[DFT (PBEsol)] PuF3 in P63/mmc, +1.6% uniaxial strain along [11-20]: magnetic moment per atom = 1.2 μ_B/atom
[HSE06 hybrid DFT] hexagonal RbY2TlSe4 in P-6m2, (11-20) plane strained biaxially by +2%: a-axis length = 4.238 Å, length of lattice vector c = 16.06 Å, D_calc = 5.293 g cm⁻³, mean nearest-neighbor separation = 3.022 Å, minimum first-shell distance around Se = 2.884 Å, longest Se bond length in the first coordination shell = 2.916 Å
[HSE12s] NbMoAs4 in P2/m, +1.5% shear strain between [010] and [001]: calculated bandgap energy = 0.0 eV
[r2SCAN meta-GGA] monoclinic Pb3Ge5Se2Te6 in Cm: a-axis length = 7.914 Å, b-axis lattice constant = 4.278 Å, length of lattice vector c = 28.18 Å, D_calc = 6.650 g cm⁻³, mean nearest-neighbor separation = 2.810 Å, β angle of the conventional unit cell = 92.93 deg
[r2SCAN+rVV10] tetragonal CaMgPF in P4/nmm: D_calc = 2.681 g cm⁻³, mean nearest-neighbor separation = 2.453 Å, a-axis length = 4.056 Å, length of lattice vector c = 8.611 Å, average nearest-neighbor distance at the 4-coordinate Ca site = 2.358 Å
[DD-r2SCANH] tetragonal Ba2Lu2O5 in P4/mmm, at a pressure of 20 GPa: calculated minimum direct band gap = 4.396 eV
[MACE-MPA-0 (machine-learned potential)] monoclinic Fe2Pd8Pt in C2/m: B0 = 171 GPa
[CHGNet 0.3.0 (machine-learned potential)] beta-cristobalite SiO2 in I-42d, strained +2.25% in shear between [100] and [001]: strain energy = 0.472 meV atom⁻¹, tangential stress = 0.336 GPa
[AM05] orthorhombic Ni3Cu3Ga2 in Pmmm, (010) plane strained biaxially by +3%: density of states N(E) averaged over approximately EF ± 0.2 eV = 0.315 states/eV per atom
[HSE06+D3(BJ)] trigonal VPt2S2Se4 in P3m1, FM: magnetic moment per atom = 0.1 μ_B/atom
[DFT (PBEsol)] tetragonal Nb3W4Mo in P4/mmm, uniaxial [110] strain of -3%: density of states N(E) averaged over approximately EF ± 0.2 eV = 0.474 states/eV per atom, strain energy = 12.68 meV atom⁻¹, applied uniaxial stress (σ > 0 for tension) = -8.176 GPa
[r2SCAN meta-GGA] monoclinic ScTaCoSi2 in C2/m: density of states N(E) averaged over approximately EF ± 0.2 eV = 0.601 states/eV per atom
[SevenNet-0 (machine-learned potential)] orthorhombic Ti3Ir in Immm: lowest Γ-point phonon frequency excluding acoustic modes (imaginary reported as negative) = 61.64 1/cm
[DFT (PBEsol)] CrGa2Bi2 in Ibam: D_calc = 9.166 g cm⁻³, mean nearest-neighbor separation = 2.661 Å, a-axis length = 5.937 Å, b-axis lattice constant = 12.86 Å, length of lattice vector c = 5.786 Å, average nearest-neighbor distance at the 8-coordinate Bi site = 3.063 Å
[MACE-MPA-0 (machine-learned potential)] rhombohedral Ti3V3MoMn in R-3: polycrystalline shear modulus in the Voigt-Reuss-Hill approximation = 27.43 GPa, VRH-averaged elastic modulus E = 75.46 GPa, elastic stiffness c11 = 137.0 GPa, elastic stiffness c12 = 90.06 GPa, elastic stiffness c13 = 80.15 GPa, elastic stiffness c33 = 136.6 GPa
[r2SCAN meta-GGA] monoclinic Ag4Au5Zn in P2/m, uniaxial [100] strain of +1%: atomic volume = 17 Å3/atom
[DFT (PBEsol)] trigonal KCuMnCl6 in P312 (remark: doubtful): atomic volume = 25 Å3/atom
[DFT (PBEsol)] Nb2VCr in P4/mmm: atomic volume = 15 Å3/atom
[GFN1-xTB (tight binding)] tetragonal Rh8Au in I4/mmm: atomic volume = 15 Å3/atom
[v2-sregTM] trigonal HfSn3Se8 in P-3m1: calculated minimum direct band gap = 0.465 eV
[PET-MAD-S 1.6 (machine-learned potential)] Ga4AlSb2As3 in Imm2: polycrystalline shear modulus in the Voigt-Reuss-Hill approximation = 35.85 GPa, VRH-averaged elastic modulus E = 89.27 GPa, ν_VRH = 0.245, Vickers hardness predicted by an empirical model = 5.413 GPa, aggregate compressional wave velocity VP = 4.565 km/s, polycrystalline shear wave velocity = 2.652 km/s
[r2SCAN meta-GGA] triclinic AlGa4NP4 in P1: atomic volume = 18 Å3/atom
[r2SCAN meta-GGA] monoclinic Al3GaO4 in C2, (001) plane strained biaxially by -1% (remark: doubtful): me* = 0.85 m₀
[HSE06 hybrid DFT] triclinic BaAg2GeSSe3 in P1: atomic volume = 26 Å3/atom
[r2SCAN meta-GGA] RuO2 in P42/mnm, +0.5% biaxial strain in the (110) plane: density of states N(E) averaged over approximately EF ± 0.2 eV = 0.511 states/eV per atom, strain energy = 0.989 meV atom⁻¹, average in-plane normal stress (+ tensile, − compressive) = 3.377 GPa
[DFT (PBEsol)] rutile GeO2, uniaxial [100] strain of +1%, laterally clamped: strain energy = 0.654 meV atom⁻¹, applied uniaxial stress (σ > 0 for tension) = 2.849 GPa
[DFT-LDA] cubic NaSrPbNbO6 in F-43m: calculated minimum direct band gap = 1.993 eV
[r2SCAN+rVV10] WSeTe, sheet: work function Φ = 4.6 eV
[HSE12s] cubic Ca8Co in Fm-3m, uniaxial [110] strain of +1.5%, laterally clamped (remark: doubtful): density of states N(E) averaged over approximately EF ± 0.2 eV = 0.617 states/eV per atom
[r2SCAN meta-GGA] rhombohedral AuCuBr6 in R-3: atomic volume = 27 Å3/atom
[BEEF-vdW] MnNiSn in Cmcm: density of states N(E) averaged over approximately EF ± 0.4 eV = 0.659 states/eV per atom, degree of spin polarisation around EF = -39.35 %, largest single-site spin moment (m_max) = 3.413 Bohr magnetons
[DFT (PBEsol)] MgSn4Te5 in I4/m: polycrystalline shear modulus in the Voigt-Reuss-Hill approximation = 26.69 GPa, VRH-averaged elastic modulus E = 67.34 GPa, elastic stiffness c11 = 111.2 GPa, elastic stiffness c12 = 25.55 GPa, elastic stiffness c13 = 7.44 GPa, elastic stiffness c33 = 120.4 GPa